DFT-PBEsol run on MgPtBe2(021) surface (Cmcm) finished: WF = 3.85 eV
DFT (r2SCAN) run on Mo8B3(100) surface (P4) finished: WF = 4.42 eV
DFT (r2SCAN) run on CuGe2(100) surface (Fm-3m) finished: WF = 4.32 eV
r²SCAN+rVV10 run on Ba2MgTaO6(211) surface (Fm-3m) finished: WF = 5.03 eV
DFT (r2SCAN) run on Sc2WC3(131) surface (C2/m) finished: WF = 3.99 eV
DFT (r2SCAN) run on Li4Nd3Ge4(011) surface (Immm) finished: WF = 2.66 eV
DFT-PBEsol run on NiZnGa4(100) surface (P4/mmm), spin-restricted finished: WF = 4.27 eV
DFT (r2SCAN) run on ZrGeSi (Cmcm), (021) surface finished: WF = 4.71 eV
DFT (r2SCAN) run on MgRhIn(100) surface (P42/mmc) finished: WF = 3.75 eV
DFT (r2SCAN) run on LiLaMg2(112) surface (Cmcm) finished: WF = 3.33 eV
DFT (r2SCAN) run on Ta3Os(210) surface (Pm-3n) finished: WF = 4.30 eV
DFT (r2SCAN) run on Dy3PaNi4B16(111) surface (I-4m2), spin-restricted finished: WF = 4.16 eV
DFT (r2SCAN) run on AgZn7Al4(01-14) surface (P-3m1) finished: WF = 4.16 eV
DFT (r2SCAN) run on Fe8Co3Ni(113) surface (P4/mmm) finished: WF = 4.88 eV
DFT (r2SCAN) run on Ce3MnC3(001) surface (Cmcm) finished: WF = 2.70 eV
DFT-PBEsol run on BaCuGe(10-13) surface (P63/mmc) finished: WF = 2.77 eV
DFT-PBEsol run on Sr4Ga10Sn13(110) surface (I-43m) finished: WF = 3.99 eV
r²SCAN+rVV10 run on Bi2Sb(01-11) surface (P-3m1) finished: WF = 4.12 eV
DFT (r2SCAN) run on ScTa2C3 (Immm), (130) surface finished: WF = 3.62 eV
DFT (r2SCAN) run on TaMo4N3(0001) surface (P-6m2) finished: WF = 5.42 eV
DFT (r2SCAN) run on Ti3ON(10-14) surface (R-3) finished: WF = 2.93 eV
DFT (r2SCAN) run on CaPb5 (P4/mmm), (001) surface finished: WF = 3.69 eV
DFT (r2SCAN) run on HfTaNi(201) surface (P4/mbm), spin-restricted finished: WF = 3.99 eV
DFT (r2SCAN) run on HfNbC2(10-14) surface (R-3m) finished: WF = 3.57 eV